Computed values

With GGA-PBEsol, we obtain for the band of the skeletal bend at CH bonded to two C (mixed with the C-C stretch of CH bonded to two C; 2 modes per cell) at the reacting site after the step Si-H* + SiPh(OMe)3 → Si-SiPh(OMe)2* + MeOH on Si(100)-(2×1):H with one H bonded to each Si of every dimer (in-plane cell area of 1.2 nm²) (remark: not checked against measurements; the product may have lower forms) an IR band intensity per simulation cell (electric field along the surface normal) of 0.2 km/mol. With GGA-PBEsol, we obtain for the band of the bend of CH bonded to two C and Ru (the 2nd highest in wavenumber of 6 such; one mode per cell) at the reacting site after the step RuCp2 → Ru(C5H5)* + C5H5* on p(2×2)-O on Ir(111) at a quarter monolayer in fcc hollows (in-plane cell area of 1.0 nm²) (remark: not checked against measurements; the product may have lower forms) an IR band intensity per simulation cell (electric field along the surface normal) of 0.0 km/mol. Calculations on the band of the antisymmetric N-H stretch of weakly hydrogen-bonded NH2 bonded to Hf and Si (the lower in wavenumber of 2 such; one mode per cell) at the reacting site after the step N-H* + N-HfCl3* → (N)2HfCl2* + HCl (earlier: HfCl4 binds at N-H and loses Cl as HCl) on β-Si3N4(0001) covered with NH2 (6.0 nm⁻²) and NH (6.0 nm⁻²) (in-plane cell area of 1.5 nm²) with r2SCAN+rVV10 (remark: not checked against measurements; the product may have lower forms) yield an IR band intensity per simulation cell (electric field along the surface normal) of 5.8 km/mol. Calculations on the band of the bend of OH bonded to Hf (the lower in wavenumber of 2 such; one mode per cell) at the reacting site after the step O-Hf(C5H5)(OH)2* + H2O → O-Hf(OH)3* + CpH (earlier: HfCp(NMe2)3 binds at O-H and loses NMe2 as HNMe2, then H2O replaces the grafted group's NMe2 with OH, releasing HNMe2 (twice)) on α-cristobalite SiO2(101) with 4.9 single silanols per nm² (1.6 nm² cell) with rev-vdW-DF2 (remark: not checked against measurements; the product may have lower forms) yield an IR band intensity per simulation cell (electric field along the surface normal) of 13 km/mol. Calculations on the band of the Hf-O stretch of OH bonded to Hf (one mode per cell) at the reacting site before the step O-H* + SiCl4 → O-SiCl3* + HCl on hydroxylated (-111) surface of monoclinic HfO2 with 2.3 terminal OH/nm² and 2.3 bridging OH/nm² (in-plane cell area of 1.3 nm²) with r2SCAN+rVV10 (remark: not checked against measurements; less sure, as it couples to atoms that were held) yield an IR band intensity per simulation cell (electric field along the surface normal) of 26 km/mol. Calculations on the band of the Si-H stretch of SiH2 bonded to two O (the higher in wavenumber of 2 such; one mode per cell) at the reacting site after the step O-H* + O-SiH3* → (O)2SiH2* + H2 (earlier: SiH3(NiPr2) binds at O-H and loses NiPr2 as HNiPr2) on OH-terminated amorphous InGaZnO4 (6.9 OH nm⁻²) (in-plane cell area of 1.2 nm²) with rev-vdW-DF2 (remark: not checked against measurements; one small patch, and a learned potential made the glass; the product may have lower forms) yield an IR band intensity per simulation cell (electric field along the surface normal) of 96 km/mol. Calculations on the band of the O-H stretch of weakly hydrogen-bonded OH bonded to three La (the higher in wavenumber of 2 such; one mode per cell) at the reacting site after the step O-HfCl3* + H2O → O-HfCl2(OH)* + HCl (earlier: HfCl4 binds at O-H and loses Cl as HCl) on hydroxylated (0001) face of La2O3 in the hexagonal phase with an areal density of 10.0 OH per nm² (in-plane cell area of 1.2 nm²) with GGA-PBEsol (remark: not checked against measurements; one of several forms of this termination; the product may have lower forms; rough, from few k-points) yield a sum of the two in-plane components of the infrared intensity per cell of 50 km/mol. Calculations on the band of the wag of SH2 bonded to Zn (mixed with the rock of SH2 bonded to Zn; the higher in wavenumber of 2 such; 2 modes per cell) at the reacting site before the step S-H* + MoO2Cl2 → S-MoO2Cl* + HCl on zinc-blende ZnS(110), with one H2S for each top Zn, a third of them split into SH and H (1.2 nm² cell) with r2SCAN+rVV10 (remark: not checked against measurements) yield an IR band intensity per simulation cell (electric field along the surface normal) of 0.1 km/mol. With GGA-PBEsol, we obtain for the band of the skeletal bend at CH bonded to two C and Ru (mixed with the skeletal bend at Ru bonded to five C and four Ta; bend of CH bonded to two C and Ru; the higher in wavenumber of 2 such; 2 modes per cell) at the reacting site after the step RuCp2 → Ru(C5H5)* + C5H5* on bare Ta(110) (1.2 nm² cell) (remark: not checked against measurements; the product may have lower forms) an IR band intensity per simulation cell (electric field along the surface normal) of 0.1 km/mol. With rev-vdW-DF2, we obtain for the band of the Hf-Cl stretch of Cl bonded to Hf (2 modes per cell) at the reacting site after the step HfCl4 → HfCl3* + Cl* on bare (111)-oriented Pt (in-plane cell area of 1.1 nm²) (remark: not checked against measurements; the product may have lower forms) an IR band intensity per simulation cell (electric field along the surface normal) of 16 km/mol. Calculations on the band of the antisymmetric Mo-F stretch of F bonded to Mo and Ru (mixed with the Ru-F stretch of F bonded to Mo and Ru; skeletal bend at Mo bonded to five F and three Ru; the lower in wavenumber of 2 such; one mode per cell) at the reacting site after the step MoF6 → MoF5* + F* on bare (0001)-oriented Ru (in-plane cell area of 1.0 nm²) with r2SCAN+rVV10 (remark: not checked against measurements; the product may have lower forms) yield an IR band intensity per simulation cell (electric field along the surface normal) of 1.4 km/mol. Calculations on the band of the antisymmetric deformation of CH3 bonded to Mo and Si (mixed with the umbrella of CH3 bonded to Mo and Si; the lower in wavenumber of 2 such; 2 modes per cell) at the reacting site before the step F* + SiMe3* → SiMe3F (earlier: SiMe3F dissociates at its bond to F) on bare (110)-oriented Mo (in-plane cell area of 1.1 nm²) with rev-vdW-DF2 (remark: not checked against measurements) yield an IR band intensity per simulation cell (electric field along the surface normal) of 0.6 km/mol. Calculations on the band of the Zr-F stretch of F bonded to two Zr (mixed with the antisymmetric Zr-F stretch of F bonded to three Zr; the lower in wavenumber of 2 such; 3 modes per cell) on fluorinated monoclinic ZrO2(-111), with 18.0 F per nm² (1.3 nm² cell) with GGA-PBEsol (remark: not checked against measurements; less sure, as it couples to atoms that were held; rough, from few k-points) yield a sum of the two in-plane components of the infrared intensity per cell of 250 km/mol. With GGA-PBEsol, we obtain for the band of the Mo-Cl stretch of Cl bonded to Mo (3 modes per cell) at the reacting site after the step O-H* + MoCl5 → O-MoCl4* + HCl on surface-hydroxylated α-Al2O3(0001) with bridge-bonded OH at an areal density of 15.3 nm⁻² (in-plane cell area of 1.4 nm²) (remark: not checked against measurements; the product may have lower forms; less sure, as it couples to atoms that were held) an IR band intensity per simulation cell (electric field along the surface normal) of 16 km/mol. Calculations on the band of the antisymmetric N-C stretch of CH3 bonded to N (3 modes per cell) at the reacting site after the step O-H* + Hf(NMe2)4 → O-Hf(NMe2)3* + HNMe2 on (OH + H)/Ge(100)-(2×1) with one pair on every dimer and all pairs oriented alike along the row (in-plane cell area of 1.3 nm²) with rev-vdW-DF2 (remark: not checked against measurements; the product may have lower forms) yield an IR band intensity per simulation cell (electric field along the surface normal) of 53 km/mol. Calculations on the band of the Mo-Cl stretch of Cl bonded to Mo (one mode per cell) at the reacting site after the step MoO2Cl2 → MoO2Cl* + Cl* on bare InAs(110) (1.6 nm² cell) with rev-vdW-DF2 (remark: not checked against measurements; the product may have lower forms) yield an IR band intensity per simulation cell (electric field along the surface normal) of 38 km/mol.